DFT results

[DFT-r2SCAN] Eu1 O10 Si3 Y2 in P-1, #2: formation energy = -3.42 eV/atom
[DFT-r2SCAN] SrMgAu11 in C2/m: field gradient Vzz (Sr) = 0.67 ×10²¹ V/m², field gradient's asymmetry (Sr) = 0.42, quadrupole coupling size (Sr) = 4.95 MHz, highest NQR line (Sr) = 0.814 MHz, field gradient Vzz (Mg) = 1.46 ×10²¹ V/m², field gradient's asymmetry (Mg) = 0.84